Simulation summary

Crystal  Symmetry  Method  Shortest distance from C to its first shell of neighbours [Å]  Longest distance from C to its first shell of neighbours [Å]
Ge5Si6C5  Cm, no. 8  LDA  1.857  2.048
Ge9C  Cm, no. 8  PBEsol  2.011  2.189
GeC3O8  C2, no. 5  r²SCAN  1.362  1.463
Fe2Co2BC  Pm, no. 6  PBEsol  1.864  1.919
K2BiCPO7  P2_1/m, no. 11  PBEsol  1.249  1.324
V3Hf2Ta3C8  Pm, no. 6  PBE  2.046  2.329